Compound	System	Method	Remark	Activation barrier relative to the adsorbed state [eV]	ETS relative to the separated reactants [eV]
TiN(111), with a full layer of O in the places of the next N, and H on one O in three, carrying the product of O-H* + MoCp2H2 → O-MoH(C5H5)2* + H2	reaction MoH(C5H5)2* + H2 → MoH2(C5H5)2* + H* (with that H on an atom that held the fragment), supercell area of 0.93 nm²	optB88-vdW//r2SCAN+rVV10	not checked against measurements; a structure isn't fully relaxed; the precursor's own reaction is doubtful; the reference surface relaxed to a lower form	1.00	0.87